Simulation summary

We ran PBEsol on a (112̄0) slab of Cd₂SnS₂Se in #156 (5.9 Å thick film) and found that its E_surf is 0.61 J/m2.
When the (110) surface of Ca5Pd4Ag in P4/mmm (5.0 Å film) is calculated with HSE12s (remark: doubtful: it includes the strain energy of another functional's geometry), the E_surf is 0.63 J/m2.
We ran r2SCAN on a (001) slab of orthorhombic BaCu₂S₂ (20.4 Å thick film) and found that its E_surf is 0.69 J/m2.
When a (112̄0) slab of Li₄BaAs₂ in #166 (11.1 Å thick film) is calculated with LAK (remark: doubtful: it includes the strain energy of another functional's geometry), the E_surf is 0.73 J/m2.
We ran r2SCAN on a (100) slab of TlSe-type InGaTe₂ (12.4 Å thick film) and found that its E_surf is 0.17 J/m2.
When a (010) slab of YB₂C in #55 (10.2 Å thick film) is calculated with MS-PBEl (remark: doubtful: it includes the strain energy of another functional's geometry), the E_surf is 2.60 J/m2.
We ran HSE06 on the (001) surface of InCrO3 in Pnma (10.3 Å film) (remark: not the ground state) and found that its E_surf is 1.59 J/m2.
When a (010) slab of Y₃Sc₂InN₆ in #65 (21.3 Å thick film) is calculated with HSEsol (remark: doubtful: it includes the strain energy of another functional's geometry), the E_surf is 1.20 J/m2.
When a (112̄0) slab of Ti₂GeN in #166 (9.0 Å thick film) is calculated with LDA (remark: doubtful: it includes the strain energy of another functional's geometry), the E_surf is 2.20 J/m2.
We ran EAM (force field) on a (100) slab of ZrCoPt₂ in #139 (5.8 Å thick film) and found that its E_surf is 2.09 J/m2.
When the (11-20) surface of PtNi6 in R-3m (3.8 Å film) is calculated with PBEsol, the E_surf is 2.47 J/m2.
When the (010) surface of Fe2Zr3Si4 in C2/m (3.9 Å film) is calculated with PBEsol, the E_surf is 2.28 J/m2.
We ran r2SCAN+rVV10 on a (001) slab of TaNi in #129 (11.5 Å thick film) and found that its E_surf is 3.81 J/m2.
We ran optPBE-vdW on a (110) slab of TiNb₂As in #82 (14.4 Å thick film) (remark: doubtful: it includes the strain energy of another functional's geometry) and found that its E_surf is 1.67 J/m2.
When a (110) slab of Cd₂SeTe in #122 (4.4 Å thick film) is calculated with PBEsol, the E_surf is 0.25 J/m2.
We ran PBEsol on a (112̄0) slab of Zr₂PbC MAX phase (6.7 Å thick film) and found that its E_surf is 2.02 J/m2.
When the (001) surface of IrPTe in Pbca (12.2 Å film) is calculated with r2SCAN, the E_surf is 0.74 J/m2.
When a (112̄0) slab of YSc₂N in #166 (9.7 Å thick film) is calculated with LDA (remark: doubtful: it includes the strain energy of another functional's geometry), the E_surf is 1.64 J/m2.
We ran PET-MAD-S 1.6 (machine-learned potential) on a (101̄0) slab of TaAl in #194 (12.6 Å thick film) and found that its E_surf is 1.94 J/m2.
When a (101̄0) slab of alpha-copper gallium oxide (6.9 Å thick film) is calculated with LDA+U (remark: doubtful: it includes the strain energy of another functional's geometry), the E_surf is 2.14 J/m2.
We ran vdW-DF-cx on the (11-20) surface of PdAl4Si in R-3m (8.5 Å film) (remark: doubtful: it includes the strain energy of another functional's geometry) and found that its E_surf is 1.22 J/m2.
When a (100) slab of Y₂NBi in #129 (6.8 Å thick film) is calculated with r2SCAN+rVV10, the E_surf is 1.32 J/m2.
When a (311) slab of Au₃Cu in #221 (7.2 Å thick film) is calculated with HSE06 (remark: doubtful: it includes the strain energy of another functional's geometry), the E_surf is 1.10 J/m2.
When a (0001) slab of CrRh₃ in #194 (8.4 Å thick film) is calculated with PBEsol, the E_surf is 2.67 J/m2.
When a (001) slab of BaIrO₅ in #2 (13.2 Å thick film) is calculated with vdW-DF-cx (remark: doubtful: it includes the strain energy of another functional's geometry), the E_surf is 0.66 J/m2.
We ran r2SCAN on a (001) slab of NbCo in #62 (7.5 Å thick film) and found that its E_surf is 2.51 J/m2.
We ran PET-OMAD-S (machine-learned potential) on a (001) slab of TiPt in #62 (10.9 Å thick film) and found that its E_surf is 2.08 J/m2.
When a (101̄0) slab of Ti₃TaSn₂ in #164 (12.1 Å thick film) is calculated with vdW-DF-C09 (remark: doubtful: it includes the strain energy of another functional's geometry), the E_surf is 2.09 J/m2.
When a (100) slab of TiBi₂ in #70 (5.7 Å thick film) is calculated with rev-vdW-DF2 (remark: doubtful: it includes the strain energy of another functional's geometry), the E_surf is 0.66 J/m2.
When a (100) slab of AgPbSeF in #129 (12.3 Å thick film) is calculated with HISS (remark: doubtful: it includes the strain energy of another functional's geometry), the E_surf is 0.34 J/m2.
We ran HISS on a (100) slab of strontium arsenide in #71 (11.4 Å thick film) (remark: doubtful: it includes the strain energy of another functional's geometry) and found that its E_surf is 0.80 J/m2.
We ran r2SCAN+SOC on a (101̄0) slab of La₂Cu₆P₃ in #189 (12.4 Å thick film) (remark: doubtful: it includes the strain energy of another functional's geometry) and found that its E_surf is 0.94 J/m2.